Relaxed structures from a DFT study of a vacancy of O next to interstitial H in Sc2O3 (Ia-3)

They can include metastable forms, forms that only their symmetry keeps from distorting, and reference structures, such as a clean host or a free molecule. Many lattices were held, and may come from another functional. Learned potentials proposed many of the starting structures, and made any amorphous part.

A supercell with the defect (1 H, 47 O and 32 Sc atoms, charge -1), relaxed in r2SCAN:
80
Lattice="0 9.8337 0 0 0 -9.8337 -9.8337 0 0" pbc="T T T"
Sc -2.459 2.111 -9.823
Sc -9.815 4.894 -9.832
Sc -4.918 4.95 -9.815
Sc -0.02 9.83 -9.815
O -6.307 1.285 -8.856
O -3.515 3.639 -8.884
O -8.44 6.204 -8.905
O -1.405 8.534 -8.872
O -5.862 8.446 -8.557
O -0.964 1.392 -8.526
O -8.907 3.529 -8.54
O -6.202 3.974 -8.451
O -3.954 6.328 -8.53
O -3.636 0.939 -8.449
O -1.282 5.841 -8.447
O -8.559 8.875 -8.424
Sc -4.92 2.464 -7.735
Sc -0.002 7.363 -7.722
Sc -2.111 0.001 -7.371
Sc -7.729 4.893 -7.397
Sc -2.806 4.916 -7.366
Sc -7.029 9.831 -7.387
Sc 0 2.46 -7.03
Sc -4.923 7.367 -7.026
O -8.55 0.932 -6.302
O -1.294 3.978 -6.302
O -6.207 5.841 -6.31
O -3.614 8.867 -6.33
O -5.851 1.391 -6.239
O -3.981 3.52 -6.202
O -8.895 6.296 -6.209
O -0.932 8.441 -6.197
O -8.448 3.621 -5.858
O -6.302 8.529 -5.877
O -1.399 1.287 -5.839
O -3.53 6.195 -5.841
Sc -4.895 9.83 -4.958
Sc -7.374 2.085 -4.939
Sc -2.486 2.808 -4.895
Sc -9.831 4.912 -4.913
Sc -4.918 4.891 -4.897
Sc -7.377 7.023 -4.919
Sc -2.451 7.72 -4.916
Sc -9.823 9.83 -4.898
O -3.544 1.284 -3.963
O -6.333 3.6 -3.962
O -1.381 6.213 -3.974
O -8.45 8.533 -3.999
O -6.206 0.853 -3.684
O -8.879 1.4 -3.592
O -0.957 3.533 -3.633
O -5.853 6.301 -3.628
O -3.962 8.435 -3.637
O -3.643 3.975 -3.512
O -8.542 5.856 -3.516
O -1.288 8.899 -3.517
Sc -9.813 7.396 -2.807
Sc -5.053 2.371 -2.746
Sc -2.808 0.003 -2.46
Sc -2.123 4.919 -2.461
Sc -7.663 0.07 -2.425
Sc -7.007 4.928 -2.449
Sc -0.031 2.465 -2.113
Sc -4.906 7.377 -2.109
H -6.668 1.534 -1.514
O -1.271 0.936 -1.381
O -8.52 3.916 -1.407
O -3.613 5.88 -1.382
O -6.192 8.85 -1.406
O -3.942 1.399 -1.283
O -5.764 3.665 -1.296
O -0.919 6.315 -1.288
O -8.887 8.505 -1.284
O -1.399 3.638 -0.942
O -6.312 6.231 -0.93
O -3.525 8.558 -0.942
Sc -7.311 2.742 -0.101
Sc -4.966 0.043 -0.047
Sc -2.449 7.028 -0.001
Sc -7.379 7.743 -0.006

A supercell with the defect (1 H, 47 O and 32 Sc atoms, charge -1), relaxed in HSE06:
80
Lattice="0 9.8337 0 0 0 -9.8337 -9.8337 0 0" pbc="T T T"
Sc -0.016 0.001 -9.816
Sc -2.459 2.112 -9.824
Sc -9.816 4.895 -9.831
Sc -4.919 4.948 -9.817
O -6.304 1.285 -8.854
O -3.517 3.638 -8.881
O -8.443 6.205 -8.902
O -1.405 8.534 -8.869
O -5.865 8.449 -8.557
O -3.636 0.943 -8.452
O -0.969 1.389 -8.524
O -8.905 3.534 -8.538
O -6.203 3.97 -8.454
O -3.954 6.325 -8.53
O -1.283 5.845 -8.448
O -8.559 8.872 -8.426
Sc -4.921 2.464 -7.734
Sc -0.002 7.365 -7.722
Sc -2.112 0.001 -7.371
Sc -7.728 4.893 -7.398
Sc -2.805 4.916 -7.367
Sc -7.03 9.832 -7.389
Sc 0 2.46 -7.032
Sc -4.924 7.367 -7.027
O -8.55 0.935 -6.298
O -1.295 3.975 -6.299
O -6.208 5.843 -6.307
O -3.615 8.866 -6.328
O -5.854 1.389 -6.24
O -3.979 3.523 -6.202
O -8.893 6.295 -6.21
O -0.935 8.443 -6.197
O -8.449 3.621 -5.862
O -6.302 8.528 -5.882
O -1.397 1.288 -5.841
O -3.531 6.196 -5.845
Sc -4.898 9.83 -4.957
Sc -7.374 2.085 -4.937
Sc -2.486 2.807 -4.894
Sc -9.832 4.912 -4.914
Sc -4.918 4.891 -4.898
Sc -7.378 7.025 -4.919
Sc -2.452 7.719 -4.916
Sc -9.823 9.83 -4.897
O -3.547 1.284 -3.96
O -6.332 3.598 -3.957
O -1.381 6.213 -3.971
O -8.452 8.534 -3.993
O -6.208 0.856 -3.686
O -8.876 1.399 -3.59
O -0.958 3.536 -3.631
O -5.856 6.297 -3.628
O -3.961 8.436 -3.637
O -3.642 3.973 -3.517
O -8.542 5.859 -3.52
O -1.288 8.895 -3.52
Sc -9.814 7.397 -2.806
Sc -5.054 2.372 -2.742
Sc -2.807 0.003 -2.46
Sc -2.124 4.919 -2.461
Sc -7.66 0.076 -2.418
Sc -7.008 4.927 -2.449
Sc -0.03 2.464 -2.11
Sc -4.907 7.378 -2.11
H -6.634 1.527 -1.509
O -1.275 0.939 -1.378
O -8.519 3.916 -1.405
O -3.613 5.883 -1.381
O -6.193 8.848 -1.403
O -3.938 1.396 -1.284
O -5.77 3.668 -1.297
O -0.923 6.313 -1.288
O -8.885 8.504 -1.284
O -1.397 3.638 -0.944
O -6.311 6.233 -0.935
O -3.526 8.557 -0.947
Sc -7.315 2.734 -0.103
Sc -4.965 0.043 -0.046
Sc -2.45 7.03 -0.001
Sc -7.38 7.742 -0.006

A supercell with the defect (1 H, 47 O and 32 Sc atoms, charge -1), relaxed in PBEsol:
80
Lattice="0 9.8337 0 0 0 -9.8337 -9.8337 0 0" pbc="T T T"
Sc -2.455 2.107 -9.82
Sc -9.816 4.895 -9.833
Sc -4.917 4.949 -9.817
Sc -0.027 9.817 -9.808
O -3.516 3.64 -8.881
O -8.445 6.203 -8.903
O -1.407 8.535 -8.871
O -6.306 1.298 -8.834
O -5.868 8.459 -8.563
O -3.64 0.946 -8.459
O -0.963 1.386 -8.525
O -8.907 3.533 -8.539
O -6.202 3.975 -8.454
O -1.286 5.844 -8.452
O -3.956 6.326 -8.533
O -8.565 8.866 -8.423
Sc -4.915 2.464 -7.734
Sc -0.006 7.361 -7.725
Sc -2.114 0.004 -7.372
Sc -7.735 4.894 -7.398
Sc -2.811 4.92 -7.367
Sc -7.026 9.833 -7.388
Sc -9.832 2.459 -7.025
Sc -4.927 7.373 -7.027
O -8.55 0.935 -6.295
O -1.296 3.977 -6.3
O -6.209 5.845 -6.308
O -3.619 8.869 -6.327
O -5.851 1.389 -6.231
O -3.979 3.526 -6.201
O -8.895 6.294 -6.211
O -0.938 8.446 -6.199
O -8.45 3.622 -5.86
O -6.302 8.53 -5.878
O -1.399 1.289 -5.842
O -3.534 6.2 -5.846
Sc -4.899 9.83 -4.955
Sc -7.375 2.083 -4.937
Sc -2.487 2.815 -4.896
Sc -9.832 4.913 -4.916
Sc -4.917 4.894 -4.898
Sc -7.376 7.016 -4.921
Sc -2.453 7.726 -4.919
Sc -9.825 9.83 -4.899
O -3.549 1.286 -3.961
O -6.329 3.6 -3.958
O -1.38 6.214 -3.975
O -8.454 8.53 -4.001
O -6.209 0.863 -3.675
O -8.875 1.395 -3.587
O -0.957 3.536 -3.633
O -5.855 6.296 -3.628
O -3.96 8.438 -3.638
O -3.64 3.978 -3.518
O -8.542 5.856 -3.521
O -1.288 8.897 -3.521
Sc -5.049 2.369 -2.752
Sc -9.815 7.395 -2.814
Sc -2.808 0.001 -2.459
Sc -2.117 4.922 -2.462
Sc -7.665 0.056 -2.431
Sc -7.004 4.927 -2.45
Sc -0.034 2.469 -2.115
Sc -4.904 7.375 -2.105
O -1.258 0.936 -1.376
H -6.588 1.464 -1.445
O -8.517 3.905 -1.403
O -3.614 5.879 -1.38
O -6.201 8.83 -1.413
O -3.92 1.405 -1.29
O -5.776 3.656 -1.295
O -0.924 6.314 -1.289
O -8.888 8.507 -1.284
O -1.395 3.639 -0.946
O -6.309 6.225 -0.931
O -3.534 8.563 -0.948
Sc -5 0.077 -0.079
Sc -7.299 2.755 -0.092
Sc -2.456 7.028 -0.004
Sc -7.38 7.745 -0.005

A supercell with the defect (1 H, 47 O and 32 Sc atoms, charge -1), relaxed in RPBE:
80
Lattice="0 9.8337 0 0 0 -9.8337 -9.8337 0 0" pbc="T T T"
Sc -0.008 0.008 -9.811
Sc -2.458 2.113 -9.822
Sc -4.92 4.951 -9.813
O -6.324 1.279 -8.86
O -3.508 3.643 -8.888
O -8.431 6.2 -8.909
O -1.409 8.541 -8.877
O -5.855 8.438 -8.562
O -0.958 1.403 -8.53
O -8.907 3.513 -8.549
O -3.954 6.336 -8.534
O -3.641 0.936 -8.444
O -6.2 3.975 -8.445
O -1.276 5.837 -8.439
O -8.56 8.88 -8.417
Sc -4.921 2.465 -7.738
Sc -0.002 7.363 -7.724
Sc -2.11 0.002 -7.372
Sc -7.728 4.891 -7.399
Sc -2.805 4.917 -7.366
Sc -7.028 9.828 -7.385
Sc -9.832 2.461 -7.027
Sc -4.924 7.364 -7.026
O -8.554 0.928 -6.307
O -1.29 3.981 -6.308
O -6.203 5.834 -6.317
O -3.616 8.867 -6.341
O -5.847 1.398 -6.236
O -3.984 3.511 -6.2
O -8.898 6.304 -6.205
O -0.927 8.434 -6.194
O -8.438 3.625 -5.857
O -6.309 8.53 -5.875
O -1.408 1.283 -5.835
O -3.521 6.189 -5.836
Sc -4.891 9.829 -4.96
Sc -7.374 2.083 -4.939
Sc -2.485 2.808 -4.894
Sc -9.83 4.912 -4.912
Sc -4.918 4.888 -4.897
Sc -7.377 7.023 -4.917
Sc -2.449 7.719 -4.918
Sc -9.822 9.829 -4.896
O -3.538 1.28 -3.965
O -6.342 3.601 -3.964
O -1.388 6.209 -3.976
O -8.44 8.539 -3.998
O -6.206 0.843 -3.678
O -8.882 1.409 -3.593
O -0.953 3.524 -3.636
O -5.849 6.306 -3.632
O -3.963 8.426 -3.642
O -3.649 3.973 -3.502
O -8.545 5.853 -3.507
O -1.283 8.901 -3.509
Sc -9.811 7.398 -2.805
Sc -5.058 2.367 -2.748
Sc -2.805 0.002 -2.459
Sc -2.124 4.918 -2.463
Sc -7.672 0.08 -2.414
Sc -7.006 4.926 -2.448
Sc -0.029 2.462 -2.109
Sc -4.905 7.377 -2.111
H -6.662 1.528 -1.51
O -1.262 0.931 -1.386
O -8.523 3.915 -1.415
O -3.616 5.879 -1.39
O -6.192 8.852 -1.415
O -3.94 1.409 -1.282
O -5.764 3.655 -1.291
O -0.912 6.323 -1.283
O -8.891 8.505 -1.278
O -1.406 3.642 -0.938
O -6.321 6.228 -0.929
O -3.517 8.563 -0.939
Sc -4.97 0.047 -0.052
Sc -7.321 2.732 -0.107
Sc -9.814 4.894 0
Sc -2.447 7.03 -0.003
Sc -7.379 7.745 -0.006
